Calculated properties

With PBE0-D3(BJ) on r2SCAN+rVV10 geometries, we obtain for the reaction In-O + NH3 → In-NH2 + H-O of one molecule with one In-O bond in amorphous-phase InGaZnO₄ (for the bond with the lowest-energy transition state found) (remark: barely checked against measurements; a learned potential made the glass; probably about 0.2 eV too low, to judge by coupled cluster on molecules; the search is unsure in glasses with a metal; includes the molecule's move from another atom, where it may react more easily) an activation energy E_a from the lowest-energy pre-reaction state at the bond of 0.34 eV.
With HSE06-D3(BJ)//r2SCAN+rVV10 with a ωB97M-V cluster correction, we obtain for the etch step (*NH)SiF2(CH3) + HCl(g) → *NH2 + SiClF2(CH3)(g) (HCl breaking the last Si-N back bond) on α-cristobalite SiO2(101) with 4.9 single silanols per nm² (1.63 nm² cell) (remark: r2SCAN+rVV10 missed its lab check on barriers; a higher saddle may lie on the way; the saddle covers only a later part of the step) an E_a (from the adsorbed state) of 0.43 eV, an E_TS (relative to separated reactants) of 0.14 eV and an overall E_a (max. rise from any state to a later one, incl. desorption) of 0.51 eV.
Calculations on the reaction O-H* + O-Zr(NEt2)3* → (O)2Zr(NEt2)2* + HNEt2 (later ligand exchange; following O-H* + Zr(NEt2)4 → O-Zr(NEt2)3* + HNEt2; the grafted Zr is bonded to two O of the surface) on hydroxylated monoclinic ZrO2(-111), with 4.5 bridging OH per nm² (1.33 nm² cell) with rev-vdW-DF2//r2SCAN+rVV10 (remark: r2SCAN+rVV10 missed its lab check on barriers) yield an activation energy E_a of 0.97 eV and an E_a,rev (from adsorbed products) of 0.38 eV.
Calculations on the etch step (*N)2(*NH)SnF + HF(g) + H2O(g) → (*N)2SnF2···*NH2 + H2O(g) (HF adding across the Sn-N back bond (to *NH), with H2O as the proton's relay; Sn in place of the reacting Si atom) on β-Si₃N₄(0001) slab capped with 6.0 NH₂/nm² and 6.0 NH/nm² (lateral cell size: 1.50 nm²) with HSE06-D3(BJ)//r2SCAN+rVV10 with a ωB97M-V cluster correction (remark: r2SCAN+rVV10 missed its lab check on barriers; a lower path may exist) yield an E_a (from the adsorbed state) of 1.31 eV.
Calculations on the etch step (*Si)2(*SiF)SiF + HF(g) → (*Si)2SiF2 + *SiHF (HF breaking the Si-Si dimer bond) on silicon (100)-(2×1) with a single fluorine on each dimer atom (in-plane supercell area: 1.18 nm2) with HSE06-D3(BJ)//r2SCAN+rVV10 (remark: r2SCAN+rVV10 missed its lab check on barriers) yield an E_a from the adsorbed state of 1.59 eV.
With RPBE//r2SCAN+rVV10, we obtain for the reaction Ga(C2H5)3(g) + H* → Ga(C2H5)2* + C2H6(g) (exchange with a surface group; the molecule's C atom bonds to the surface group's H atom, and the rest of the molecule stays on the surface) at a surface P atom on H-capped GaP(001)-2×2 (one hydrogen atom per dimer, 1.18 nm² surface cell) (remark: not checked against measurements) an E_a from the adsorbed state of 0.67 eV, a TS energy vs. separated reactants of 0.95 eV and an activation energy of the reverse reaction starting from the adsorbed products of 1.24 eV.
With r2SCAN+rVV10, we obtain for the reaction PH2* + H* → PH* + H2(g) (elimination from an adsorbed fragment; the group's H leaves with the other site's H) at neighbouring atoms of two dimers in one row (Ge-PH2 and Ge-H) on otherwise H-covered Ge(001)-2×1 (2.56 nm² cell) (remark: not checked against measurements; a spin crossing wasn't calculated) a forward activation energy of 2.05 eV.
Calculations on the etch step (*C)3SiF + F(g) → (*C)2SiF2 + *C• (F• breaking the Si-C back bond, from the Si side) on 4H-SiC(0001) with one F on each top Si atom (in-plane supercell area: 0.98 nm2) with RPBE//r2SCAN+rVV10 (remark: r2SCAN+rVV10 missed its lab check on barriers; on the hexagonally stacked one of this polytype's two terraces; semilocal DFT tends to lower or remove radicals' barriers) yield an E_a from the adsorbed state of 0.64 eV, an E_TS relative to the separated reactants of 0.64 eV and a backward reaction barrier of 1.42 eV.
With RPBE//r2SCAN+rVV10, we obtain for the reaction SiH3(g) + H* → SiH4(g) (abstraction by a radical) at a surface C atom on H-covered diamond(110) (1.07 nm² cell) (remark: r2SCAN+rVV10 missed its lab check on barriers) an E_a from the adsorbed state of 0.55 eV, a TS energy vs. separated reactants of 0.66 eV, an activation energy of the reverse reaction starting from the adsorbed products of 0.41 eV and an effective energy barrier including the desorption step (largest climb from any state to any later state) of 0.66 eV.
Calculations on the reaction H2O → OH* + H* (dissociative adsorption) on bare Ag(111) (1.15 nm² cell) with rev-vdW-DF2//r2SCAN+rVV10 (remark: r2SCAN+rVV10 missed its lab check on barriers) yield an E_a from the adsorbed state of 1.68 eV, a TS energy vs. separated reactants of 1.44 eV, a backward reaction barrier of 0.35 eV and an E_a,overall (largest energy increase from any state to a later one) of 1.68 eV.
Calculations on the reaction SiH4(g) → SiH3* + H* (dissociative adsorption; SiH3 goes to the P atom and H to the In atom) at two bonded surface atoms (bare In and bare P) on clean (111)A surface of InP with 2×2 reconstruction (1.80 nm² simulation cell) with HSE06-D3(BJ)//r2SCAN+rVV10 (remark: r2SCAN+rVV10 missed its lab check on barriers) yield an E_a from the adsorbed state of 0.97 eV, a TS energy vs. separated reactants of 0.65 eV, a backward reaction barrier of 0.90 eV and an E_a,overall (largest energy increase from any state to a later one) of 0.97 eV.
With PBE0-D3(BJ) on r2SCAN+rVV10 geometries, we obtain for the reaction B-C + CH3OH → B-OCH3 + H-C of one molecule with one B-C bond in amorphous SiBCN with 8% H (modelled as Si28B24N54C8H10) (at the bond with the lowest transition state found) (remark: barely checked against measurements; the glass is a bond-switching model; this glass's gap and easiest reactions may be those of defects; probably about 0.2 eV too low, to judge by coupled cluster on molecules; the molecule may have easier ways to react) an activation energy E_a from the lowest-energy pre-reaction state at the bond of 1.50 eV.
Calculations on the reaction NH3(g) → NH2* + H* (dissociative adsorption; NH2 goes to the Ge atom and H to the Sn atom) at the two atoms of one dimer (bare Ge and bare Sn) on clean Ge(001)-2×1 (2.56 nm² cell) with r2SCAN+rVV10 (remark: this method missed its lab check on barriers) yield an E_a from the adsorbed state of 1.76 eV, a TS energy vs. separated reactants of 0.50 eV and a backward reaction barrier of 1.12 eV.
Calculations on the etch step HF(g) → F (on 1 Mo) + H (on 1 N) (HF splitting its H-F bond, starting over Mo and N) on Mo₂N(001) (β phase, bare surface) (in-plane supercell area: 1.44 nm2) with rev-vdW-DF2//r2SCAN+rVV10 (remark: not checked against measurements; its electronic state is in doubt; r2SCAN+rVV10's magnetism here may be an artefact; the surface is metastable, as it has a lower form) yield an E_a from the adsorbed state of 0.10 eV, an E_TS relative to the separated reactants of -0.29 eV and a backward reaction barrier of 0.77 eV.
With r2SCAN+rVV10, we obtain for the reaction O-SnMe3* + H2O → O-SnMe2(OH)* + CH4 (co-reactant's ligand exchange; following O-H* + SnMe4 → O-SnMe3* + CH4; the grafted Sn is bonded to one O of the surface) on hydroxylated (010) surface of β-Ga₂O₃ with terminal and bridging OH densities of 5.8 and 5.8 nm⁻², respectively (1.37 nm² simulation cell) (remark: this method missed its lab check on barriers) an E_a from the adsorbed state of 1.37 eV, a TS energy vs. separated reactants of 0.35 eV and an activation energy of the reverse reaction starting from the adsorbed products of 1.63 eV.
Calculations on the ligand transfer F* + SiCl2(CH3)2 → Cl* + SiFCl(CH3)2, which hands Cl to a top Pb atom (originally bonded to 7 F) on β-PbF2(111) (1.35 nm² cell) with r2SCAN+rVV10 (remark: this method missed its lab check on barriers; a barrierless path may exist; a lower path may exist) yield an activation energy from the initial state of 0.21 eV and an E_TS relative to the separated reactants of -0.27 eV.
Calculations on the etch step *TaBr2 + *Br → TaBr3(g) (the Ta is an adatom, and takes Br from the terrace) on Br-covered Ta(110) (3.3 Br atoms per nm² on the terrace) (in-plane supercell area: 1.23 nm2) with rev-vdW-DF2//r2SCAN+rVV10 (remark: not checked against measurements; other bonds change too) yield a barrier height of 0.81 eV and an E_TS − E_intermediate for the reverse step of 0.33 eV.
With r2SCAN+rVV10, we obtain for the reaction SiH2(NEt2)2 → SiH2(NEt2)* + NEt2* (dissociative adsorption) on TiN(100) clean surface (1.16 nm² simulation cell) (remark: this method missed its lab check on barriers; crowded by its periodic images; its electronic state is in doubt) an E_a from the adsorbed state of 1.56 eV, a TS energy vs. separated reactants of -1.18 eV, a backward reaction barrier of 0.35 eV and an E_a,overall (largest energy increase from any state to a later one) of 1.56 eV.
Calculations on the reaction Cl(g) + H* → HCl(g) (abstraction by a radical) at a surface C atom on H-covered C(110) diamond (1.07 nm² simulation cell) with HSE06-D3(BJ)//r2SCAN+rVV10 (remark: r2SCAN+rVV10 missed its lab check on barriers; its electronic state is in doubt; no saddle was found; the surface has already gained unpaired spins) yield an E_a from the adsorbed state of 0.53 eV.
With rev-vdW-DF2//r2SCAN+rVV10, we obtain for the reaction NH2* → NH* + H* (decomposition of an adsorbed fragment; the group's H moves to a surface N atom that is three or more bonds from its site, and its N atom bonds to a surface In atom that is two bonds from its site) at two bonded surface atoms (In-NH2 and N-H) on otherwise bare InN(101̄0) (1.61 nm² simulation cell) (remark: r2SCAN+rVV10 missed its lab check on barriers; the surface rearranged as it relaxed) a forward activation energy of 1.33 eV and a backward reaction barrier of 1.18 eV.
With r2SCAN on r2SCAN+rVV10 geometries, we obtain for the reaction Si-O + HCl → Si-Cl + H-O of one molecule with one Si-O bond in BPSG with an atomic ratio B:P:Si = 3:2:14 (modeled as Si₂₈B₆P₄O₇₅) (for the bond with the lowest-energy transition state found) (remark: barely checked against measurements; the glass is a bond-switching model; probably about 0.2 eV too low, to judge by coupled cluster on molecules; a higher saddle may lie on the way) an activation energy E_a from the lowest-energy pre-reaction state at the bond of 1.36 eV.
With r2SCAN+rVV10, we obtain for the reaction AsH2C(CH3)3(g) + Cl* → AsHC(CH3)3* + HCl(g) (exchange with a surface group; the molecule's H atom bonds to the surface group's Cl atom, and the rest of the molecule stays on the surface) at a surface Al atom on otherwise bare AlAs(110) (As-H at a neighbouring site, 1.36 nm² periodic surface cell) (remark: not checked against measurements; no saddle was found) an E_a from the adsorbed state of 2.50 eV.
Calculations on the etch step (*NH)2(*O)Si(OH) + HF(g) → (*NH)2(*O)SiF + H2O(g) (HF replacing OH) on non-crystalline Si₂N₂O with functional groups at areal densities of 1.7 nm⁻² (NH₂), 3.4 nm⁻² (OH) and 3.4 nm⁻² (NH) (central Si with r(Si–O) = 1.62, 1.66 Å and r(Si–N) = 1.70, 1.73 Å before reaction, scissile bond 1.62 Å, A_cell = 1.18 nm²) with RPBE//r2SCAN+rVV10 (remark: r2SCAN+rVV10 missed its lab check on barriers; its edge-sharing tetrahedra may be unusually reactive; one patch of a glass that a learned potential made; one site of one small amorphous model; the surface is metastable, as it has a lower form) yield an E_a (from the adsorbed state) of 1.58 eV.
With rev-vdW-DF2 on r2SCAN+rVV10 geometries, we obtain for the reaction Y-O + NH3 → Y-NH2 + H-O of one molecule with one Y-O bond in amorphous Y2O3 (at one 2.16 Å bond picked as typical, with the attacked Y bonded to 6 O, and the leaving O to 4 Y at angles of 87°, 100° and 105° to the bond) (remark: barely checked against measurements; a learned potential made the glass; other bonds change too; probably about 0.2 eV too low, to judge by coupled cluster on molecules; the search is unsure in glasses with a metal; next to no barrier is left with zero-point energy; the attacked bond doesn't fully break) an activation energy E_a from the lowest-energy pre-reaction state at the bond of 0.05 eV.